crystal  space group  system  method  remark  result
CdHgMgS₃  -  film, in (010) orientation,, ~8 Å slab cut parallel to {100} of the tetragonal parent structure, with Te occupying the outermost S sites  PBEsol  -  ionization potential (IP) 4.81 eV
B₃FeMn(001) slab  Cmcm, no. 63  7.4 Å slab  r2SCAN  -  calculated band gap E_g 0.00 eV
AuIn₂Pd₂  -  film, in (100) orientation,, slab thickness of about 11 Å, surface indexed in the ordered cell  r2SCAN  -  density of states within about 0.2 eV of the Fermi energy 0.343 states/eV per atom
AlIn₂Mg₉  P4/mmm, no. 123  neutral Mg-on-In antisite defect, supercell of 48 atoms  HSE06  -  density of states within about 0.4 eV of the Fermi energy 0.349 states/eV per atom
Zr4TeSe3  Pmm2  -  r2SCAN  -  atomic volume 21.1 Å³/atom
AgBaInMg₂  I4mm, no. 107  -  r2SCAN  -  cell length a 4.723 Å; c 12.74 Å
AsBaHMg(112̄0) slab  P3m1, no. 156  4.5 Å slab  TASK  -  electron affinity 0.70 eV
C₂TaTi  I4₁/amd, no. 141  N-for-C substitution, site fraction 1/16  LDA  doubtful: it includes the strain energy of another functional's geometry  substitutional energy -2.53 eV
Cs2PaF7  C2/c  (001) surface, 7.0 Å film  HISS  -  calculated minimum direct band gap 7.647 eV
ScAu5  C2/m  (010) surface, 6.1 Å film  r2SCAN  -  workfunction 4.55 eV
CdP₂Sn chalcopyrite  -  Pt-for-Sn substitution, site fraction 1/8  r2SCAN  -  substitutional energy 1.05 eV
AuRuZn₂  P4/mmm, no. 123  neutral Zn vacancy, relative to the pure elements, supercell of 32 atoms  PBEsol  -  formation energy 2.27 eV
ordered Ga₀.₂₅Al₀.₇₅P₀.₅Sb₀.₅(010) slab  Cm, no. 8  8.2 Å slab  AM05  -  electron affinity 3.97 eV
ordered Hf₀.₅Zr₀.₅Se₀.₅Te₁.₅  Cm, no. 8  As-for-Te substitution (site 2 of 3), site fraction 1/18  r2SCAN+D3(BJ)  -  density of states within about 0.4 eV of the Fermi energy 0.171 states/eV per atom
O₂Pb  -  film, in (110) orientation,, thickness of about 9 Å, with substitution of the outermost O by S  HSE06  -  calculated minimum direct band gap 1.620 eV
Cu₂GeSeTe₂  Imm2, no. 44  -  TM  doubtful: it includes the strain energy of another functional's geometry  ΔE_f -0.03 eV/atom
BPt₃  P222₁, no. 17  neutral Pt vacancy (site 2 of 3), 32-atom cell, Pt-rich growth conditions  HSE06  doubtful: it includes the strain energy of another functional's geometry  formation energy 1.52 eV
ordered In₀.₇₅Ga₀.₂₅N  P4̄m2, no. 115  -  r2SCAN+rVV10  -  calculated E_gap (HOMO-LUMO) 0.179 eV
InSe₄Sn₂(110) slab  I4̄2d, no. 122  10.4 Å slab  r2SCAN  -  nearest-neighbor distance averaged over all atoms 2.673 Å; separation of the film's two opposite outermost atomic planes 9.531 Å; shortest interatomic distance d_min 2.604 Å
Ca3Zn2Ge4  C2/m  (010) surface, 8.4 Å film  r2SCAN+D3(BJ)  -  workfunction 3.44 eV
FeNi₂S₄  I4₁/amd, no. 141  neutral Fe-on-S antisite defect, relative to the pure elements, supercell of 28 atoms  r2SCAN  doubtful  formation energy 0.68 eV
CrSbS3  Pnma  (001) surface, 12.5 Å film  HSE12  -  ionization potential (IP) 6.02 eV
BiFrNa₂(010) slab  Pmmn, no. 59  7.6 Å slab  HSE06  doubtful: this k-mesh is coarse for a metal  electron affinity 2.36 eV
Se₆Ti₂Zr  -  neutral Se vacancy (next to 1 Ti and 2 Zr) in a sheet, relative to the pure elements, supercell of 27 atoms  AM05  doubtful: it includes the strain energy of another functional's geometry  formation energy 2.31 eV